Within r2SCAN, La$_{3}$Sb$_{2}$Se$_{3}$ (space group P2$_{1}$/m) is found to have a mean atomic volume of 30.9 Å3/atom.
the sodium copper tin oxide NaCu$_{3}$Sn$_{2}$O$_{6}$ (space group C2/m) was studied in HSE06, where its mean atomic volume equals 13.3 Å3/atom.
the potassium thallium lanthanum selenide K$_{3}$TlLa$_{4}$Se$_{8}$ (space group R$\bar{3}$m) was studied in r2SCAN+rVV10, where its mean atomic volume equals 31.8 Å3/atom.
the barium cobalt niobium oxide Ba$_{2}$CoNbO$_{6}$ (space group I4/mmm) was studied in r2SCAN, where its mean atomic volume equals 13.3 Å3/atom.